Simulation summary

derived from a search for surface states (r2SCAN) run on rhombohedral Cd5SeS4 in R3m, rhombohedral finished: semilocal E_g(surface)/E_g(bulk) = 100 %